First-principles data

At the GGA-PBEsol level, ordered W0.5Mo0.5SO (Cmmm) (remark: doubtful: the cell and its end members may not have kept one structure) shows a mixing energy relative to WMoO4 and WMoS4 in the Cmmm structure of 126.5 meV/atom.